First-principles data

Crystal & Space group & System & Theory & Remark & Result \\
\hline
La3RhPt2Sn3 & P31m & neutral Sn vacancy, 27-atom cell & r²SCAN+SOC & - & DOS near E_F (about ±0.4 eV) 0.482 states/eV per atom \\
Sc5PtPd2 & Fmmm, No. 69 & - & PBEsol & doubtful: it relaxed to a cell whose proportions differ from the given one's by over 8% & DOS near E_F (about ±0.4 eV) 1.155 states/eV per atom \\
TaSn2SSe5 & P3m1 & - & TASK & - & DOS near E_F (about ±0.4 eV) 0.222 states/eV per atom \\
In6Al5GeP10Sb2 & P3m1, No. 156 & middle pair & PBEsol & - & DOS near E_F (about ±0.4 eV) 0.140 states/eV per atom \\
Zr3ScFeCo3 & C2/c, No. 15 & - & r2SCAN & - & DOS near E_F (about ±0.4 eV) 0.517 states/eV per atom; spin polarisation of the electronic states near the Fermi level 27.74 %; largest local magnetic moment (spin contribution) 1.376 μB; Sc4FeCo3–Zr4FeCo3 mixing energy (I4/mmm endmembers as reference) -35.55 meV per atom \\
Cu3Sn & P63/mmc & In substituting for Cu, 1 in 18 & r2SCAN & - & DOS near E_F (about ±0.4 eV) 0.234 states/eV per atom \\
Hf3Ni4As4 & P1, No. 1 & arsenic-site tin (site 1 of 4), substituted fraction x = 1/12 & optB88-vdW & - & DOS near E_F (about ±0.4 eV) 0.386 states/eV per atom \\
V2Ir9Zn & P4/mmm, No. 123 & zinc-site gallium, substituted fraction x = 1/4 & r²SCAN+SOC & - & DOS near E_F (about ±0.4 eV) 0.720 states/eV per atom \\
Ta5Nb2C7 & R-3m, No. 166 & - & TM & - & DOS near E_F (about ±0.4 eV) 0.322 states/eV per atom \\
Hf2NbPd9 & P4/mmm & - & HSE12s & - & DOS near E_F (about ±0.4 eV) 0.587 states/eV per atom \\
C15 TaV2 & - & tantalum-site lead, substituted fraction x = 1/8 & N12 & - & DOS near E_F (about ±0.4 eV) 1.109 states/eV per atom \\
La2Zn4SnGe3 & P-4m2, No. 115 & neutral boron interstitial, 30-atom supercell & HSE12s & - & DOS near E_F (about ±0.4 eV) 0.240 states/eV per atom \\
ZrGaAl2 & I4/mmm & - & PBEsol+SOC & - & DOS near E_F (about ±0.4 eV) 0.331 states/eV per atom \\
RhAgTe4 & P2/m & - & HISS & - & DOS near E_F (about ±0.4 eV) 0.238 states/eV per atom \\
LaMn2Rh3 & P6/mmm, No. 191 & neutral antisite lanthanum on the manganese sublattice, 36-atom supercell & r²SCAN+rVV10 & - & DOS near E_F (about ±0.4 eV) 0.618 states/eV per atom; spin polarisation of the electronic states near the Fermi level 12.74 %; total spin moment per cell 42.05 μB; largest local magnetic moment (spin contribution) 3.734 μB \\
NiGe2 & Fm-3m, No. 225 & neutral antisite germanium on the nickel sublattice, 24-atom supercell & LAK & - & DOS near E_F (about ±0.4 eV) 0.337 states/eV per atom \\
Ni15Sn4Sb & P4/mmm & Bi substituting for Sn (site 1 of 2), 12.5% Bi & PBEsol & doubtful: the average over energy may be far from the value at the Fermi level itself, and can even change the other way & DOS near E_F (about ±0.4 eV) 0.627 states/eV per atom \\
Rh2PtCuAl8 & C222 & neutral Al-on-Cu antisite, 48-atom cell & r2SCAN & - & DOS near E_F (about ±0.4 eV) 0.385 states/eV per atom \\
A15 Nb3Al & Pm-3n, No. 223 & niobium-site yttrium, substituted fraction x = 1/24 & r²SCAN+SOC & - & DOS near E_F (about ±0.4 eV) 1.102 states/eV per atom \\
TiAg2Ga & P4/mmm, No. 123 & - & TM & - & DOS near E_F (about ±0.4 eV) 0.618 states/eV per atom; spin polarisation of the electronic states near the Fermi level 3.07 %; largest local magnetic moment (spin contribution) 0.733 μB \\
Pd6AuSn & P-6m2 & - & PBEsol & - & DOS near E_F (about ±0.4 eV) 0.966 states/eV per atom \\
TiTa6W & Pm-3, No. 200 & titanium-site manganese, substituted fraction x = 1/4 & PBEsol & - & DOS near E_F (about ±0.4 eV) 1.034 states/eV per atom; spin polarisation of the electronic states near the Fermi level -0.98 %; total spin moment per cell 2.741 μB; largest local magnetic moment (spin contribution) 2.169 μB \\
IrPdCoNiSi2 & Pmm2, No. 25 & - & OFR2 & - & DOS near E_F (about ±0.4 eV) 0.722 states/eV per atom \\
ordered SrMg0.5Zn0.5 & R3m, No. 160 & - & r2SCAN & - & DOS near E_F (about ±0.4 eV) 0.891 states/eV per atom \\
PtAuMgAg & P2/m, No. 10 & - & WC & doubtful & DOS near E_F (about ±0.4 eV) 0.355 states/eV per atom \\
alpha-WC & - & tungsten-site chromium, substituted fraction x = 1/18 & PBEsol & - & DOS near E_F (about ±0.4 eV) 0.178 states/eV per atom \\
Sc4As2SeS & P2/m, No. 10 & - & PBEsol & - & DOS near E_F (about ±0.4 eV) 0.388 states/eV per atom \\
beta-W & - & substitutional calcium atom (12-fold site), substituted fraction x = 1/32 & LDA & - & DOS near E_F (about ±0.4 eV) 0.576 states/eV per atom \\
Hf2TaAu & P4/mmm, No. 123 & - & r2SCAN & - & DOS near E_F (about ±0.4 eV) 0.885 states/eV per atom \\
Ti3Nb2 & I4/mmm, No. 139 & neutral missing titanium atom (next to 5 Nb and 5 Ti), 25-atom supercell & PBEsol & - & DOS near E_F (about ±0.4 eV) 1.373 states/eV per atom \\
Sn2Si9C & P3m1 & Ga substituting for Si (site 6 of 9), 1 in 27 & PBEsol & - & DOS near E_F (about ±0.4 eV) 0.087 states/eV per atom \\
Hf3TiSe8 & R-3m & - & LDA & - & DOS near E_F (about ±0.4 eV) 0.189 states/eV per atom \\